First-principles data

HMnOCl [Cmc2_1]; r²SCAN; largest spin moment on one atom 4.543 μB
triuranium octoxide [Cmmm], (010) in-plane biaxial strain of +2.25%, no out-of-plane cell relaxation; PBEsol; largest spin moment on one atom 0.657 μB; energy relative to the unstrained cell 19.63 meV/atom; mean in-plane stress, positive in tension 8.736 GPa
C14H16Cu2N8S4 [P-1], at 1 GPa; r2SCAN+D3(BJ); largest spin moment on one atom 0.510 μB
V2SnHf2S10 [P-3m1]; PBEsol; largest spin moment on one atom 1.422 μB
C2CuN2Se2 [P2_1/c], in the C2HgN2Se2 lattice; HSE06+D3(BJ); largest spin moment on one atom 0.355 μB
CrNiF6 [R-3], -2% biaxial strain in the (0001) plane; r²SCAN; largest spin moment on one atom 1.823 μB; energy relative to the unstrained cell 1.657 meV/atom; mean in-plane stress, positive in tension -1.240 GPa
MnSn2TaO8 [Imm2]; HSE12; largest spin moment on one atom 3.593 μB
NiAgI4 [C2]; GAM; largest spin moment on one atom 1.160 μB